Simulation summary

Crystal	System	Functional	Remark	Intrinsic coercive field for forward switching, from the steepest slope of the energy path [MV/cm]	Intrinsic coercive field from the maximum slope of the switching path, backward [MV/cm]
Zr-substituted wurtzite Al$_{0.75}$Sc$_{0.25}$N (cation-site fraction 6.25%) with compensating cation vacancies (cation-site fraction 2.08%)	fully relaxed, one Al$_{32}$Sc$_{12}$Zr$_3$N$_{48}$ SQS, uniform switching through the layered hexagonal (P6_3/mmc) structure	DFT-LDA	the same calculation in r2SCAN+rVV10 missed its lab check; real films switch at far lower fields	9.1	8.2
polar orthorhombic HfO$_2$ (space group Pca2_1) with 3.12% of the cations replaced by V and 1.56% of the anions replaced by N	unstressed, a single quasi-random Hf$_{31}$VO$_{63}$N supercell, uniform P reversal in which polar and spacer layers trade places	r2SCAN meta-GGA	the same calculation in r2SCAN+rVV10 missed its lab check; real films switch at far lower fields	16.4	16.7
In-substituted polar orthorhombic HfO$_2$ with In on 18.8% of cation sites and 4.69% of the O sites vacant to compensate it	unstressed, a single quasi-random Hf$_{26}$In$_6$O$_{61}$ supercell, uniform P reversal in which polar and spacer layers trade places	DFT (PBEsol)	the same calculation in r2SCAN+rVV10 missed its lab check; real films switch at far lower fields	6.6	3.8
B-doped wurtzite GaN with B on 8.33% of cation sites	(0001)-oriented film at -2% epitaxial strain, biaxial, one Ga$_{44}$B$_4$N$_{48}$ special quasirandom structure, uniform switching through the hexagonal layered (h-BN-type) phase	DFT (PBEsol)	the same calculation in r2SCAN+rVV10 missed its lab check; real films switch at far lower fields	48.9	49.3
polar orthorhombic ZrO$_2$ containing Ge on 6.25% of cation sites and uncompensated V_O on 1.56% of O sites	cell relaxed to zero stress, single Zr$_{30}$Ge$_2$O$_{63}$ SQS, all units switched together via the tetragonal structure	r2SCAN meta-GGA	the same calculation in r2SCAN+rVV10 missed its lab check; real films switch at far lower fields	7.5	8.8
polar orthorhombic (Pca21) Hf0.5Zr0.5O2 with Y on 12.5% of the cation sites and Ta on 12.5% of the cation sites	stress-free, one quasi-random Hf12Zr12Y4Ta4O64 cell, uniform polarization reversal with the polar and spacer layers swapping roles	r2SCAN meta-GGA	the same calculation in r2SCAN+rVV10 missed its lab check; another path to the same state is lower; real films switch at far lower fields	8.6	11.4
wurtzite Al0.75Sc0.25N with In on 4.17% of the cation sites	stress-free, one quasi-random Al34Sc12In2N48 cell, uniform polarization reversal through the layered hexagonal structure	DFT (PBEsol)	the same calculation in r2SCAN+rVV10 missed its lab check; real films switch at far lower fields	15.7	14.9
Sb-substituted polar orthorhombic ZrO$_2$ with Sb on 6.25% of cation sites and 1.56% of the O sites vacant to compensate it	unstressed, a single quasi-random Zr$_{30}$Sb$_2$O$_{63}$ supercell, uniform P reversal in which polar and spacer layers trade places	DFT (PBEsol)	the same calculation in r2SCAN+rVV10 missed its lab check; real films switch at far lower fields	11.1	7.7
polar Pca2₁ HfO$_2$ with cation-site fractions of 6.25% Al and 6.25% Nb	cell relaxed to zero stress, single Hf$_{28}$Al$_2$Nb$_2$O$_{64}$ SQS, all units switched together via the tetragonal structure	r²SCAN+rVV10	this method missed its lab check; the tetragonal structure is distorted; real films switch at far lower fields	11.9	12.6
polar Pca2₁ Hf$_{0.5}$Zr$_{0.5}$O$_2$ with cation-site fractions of 12.5% La and 12.5% Ta	zero stress, one Hf$_{12}$Zr$_{12}$La$_4$Ta$_4$O$_{64}$ SQS supercell, coherent switching, oxygen moving across the cation planes, Pbcm pathway	DFT (PBEsol)	the same calculation in r2SCAN+rVV10 missed its lab check; the polar phase is strongly distorted; real films switch at far lower fields	12.7	14.7
B-doped wurtzite Al$_{0.75}$Sc$_{0.25}$N with B on 8.33% of cation sites	(0001)-oriented film at -1% epitaxial strain, biaxial, one Al$_{32}$Sc$_{12}$B$_4$N$_{48}$ special quasirandom structure, uniform switching through the hexagonal layered (h-BN-type) phase	r²SCAN+rVV10	this method missed its lab check; real films switch at far lower fields	23.8	25.6
polar orthorhombic HfO$_2$ containing Sn on 6.25% of cation sites and uncompensated V_O on 3.12% of O sites	cell relaxed to zero stress, single Hf$_{30}$Sn$_2$O$_{62}$ SQS, all units switched together via the tetragonal structure	DFT (PBEsol)	the same calculation in r2SCAN+rVV10 missed its lab check; the tetragonal structure is distorted; real films switch at far lower fields	15.3	9.2
Zn-Si co-doped wurtzite GaN with 12.5% Zn and 12.5% Si on the cation sites	fully relaxed, one Ga$_{36}$Zn$_6$Si$_6$N$_{48}$ SQS, uniform switching through the layered hexagonal (P6_3/mmc) structure	DFT (PBEsol)	the same calculation in r2SCAN+rVV10 missed its lab check; real films switch at far lower fields	40.3	40.7
wurtzite GaN with La on 8.33% of the cation sites	(0001) film at 0% biaxial strain, one quasi-random Ga44La4N48 cell, uniform polarization reversal through the layered hexagonal structure	r²SCAN+rVV10	this method missed its lab check; real films switch at far lower fields	42.4	40.7
Hf$_{0.5}$Zr$_{0.5}$O$_2$:Ce (Pca2₁, Ce on 18.8% of cation sites)	zero stress, one Hf$_{13}$Zr$_{13}$Ce$_6$O$_{64}$ SQS supercell, coherent switching, oxygen moving across the cation planes, Pbcm pathway	DFT-LDA	the same calculation in r2SCAN+rVV10 missed its lab check; real films switch at far lower fields	14.6	14.3
polar Pca2₁ Hf$_{0.5}$Zr$_{0.5}$O$_2$ with cation-site fractions of 6.25% Ca and 6.25% W	unstressed, a single quasi-random Hf$_{14}$Zr$_{14}$Ca$_2$W$_2$O$_{64}$ supercell, uniform P reversal in which polar and spacer layers trade places	DFT-LDA	the same calculation in r2SCAN+rVV10 missed its lab check; real films switch at far lower fields	10.2	11.8
Y-substituted polar orthorhombic Hf$_{0.5}$Zr$_{0.5}$O$_2$ with Y on 6.25% of cation sites and 1.56% of the O sites vacant to compensate it	(111) epitaxial film, biaxial strain of +3%, alloy modelled by one Hf$_{15}$Zr$_{15}$Y$_2$O$_{63}$ SQS, spatially uniform switching via a tetragonal structure	r2SCAN meta-GGA	the same calculation in r2SCAN+rVV10 missed its lab check; the tetragonal structure is distorted; real films switch at far lower fields	21.6	6.5
La-doped polar orthorhombic ZrO$_2$ (Pca2₁) with La on 6.25% of cation sites, compensating vacancies on 1.56% of O sites, and the dopants filling adjacent cation planes normal to b in turn	mechanically free Zr$_{30}$La$_2$O$_{63}$ cell, single-domain switching, spacer layers turning polar and polar layers nonpolar	DFT-LDA	the same calculation in r2SCAN+rVV10 missed its lab check; real films switch at far lower fields	8.9	6.9
Hf$_{0.5}$Zr$_{0.5}$O$_2$:Ti (Pca2₁, Ti on 12.5% of cation sites)	cell relaxed to zero stress, single Hf$_{14}$Zr$_{14}$Ti$_4$O$_{64}$ SQS, all units switched together via the tetragonal structure	DFT (PBEsol)	the same calculation in r2SCAN+rVV10 missed its lab check; the tetragonal structure is distorted; real films switch at far lower fields	8.7	12.5
Pca2_1 ZrO$_2$:(Y,Ti) with 6.25% Y and 3.12% Ti on the cation sublattice and 1.56% charge-compensating V_O on the O sublattice	cell relaxed to zero stress, single Zr$_{29}$Y$_2$TiO$_{63}$ SQS, all units switched together via the tetragonal structure	DFT-LDA	the same calculation in r2SCAN+rVV10 missed its lab check; real films switch at far lower fields	9.1	8.7
polar orthorhombic (Pca21) Hf0.5Zr0.5O2 with Ga on 6.25% of the cation sites and compensating vacancies on 1.56% of the O sites	(001) film at 0% biaxial strain, one quasi-random Hf15Zr15Ga2O63 cell, uniform polarization reversal through the tetragonal structure	DFT-LDA	the same calculation in r2SCAN+rVV10 missed its lab check; real films switch at far lower fields	7.0	4.1
Pca2_1 ZrO$_2$:(La,Al) with 6.25% La and 6.25% Al on the cation sublattice and 3.12% charge-compensating V_O on the O sublattice	unstressed, a single quasi-random Zr$_{28}$La$_2$Al$_2$O$_{62}$ supercell, uniform P reversal in which polar and spacer layers trade places	r²SCAN+rVV10	this method missed its lab check; the polar phase is strongly distorted; includes an atom's hop to another site; real films switch at far lower fields	9.5	9.9
wurtzite AlN with Zn on 4.17% of the cation sites and Ta on 2.08% of the cation sites	stress-free, one quasi-random Al45Zn2TaN48 cell, uniform polarization reversal through the layered hexagonal structure	DFT-LDA	the same calculation in r2SCAN+rVV10 missed its lab check; real films switch at far lower fields	25.6	25.5
HfO$_2$ (Pca2₁)	(011)-oriented film under 0% epitaxial (biaxial) strain, coherent switching by the shift-across (SA) path through Pbcm	DFT-LDA	the same calculation in r2SCAN+rVV10 missed its lab check; real films switch at far lower fields	18.7	18.7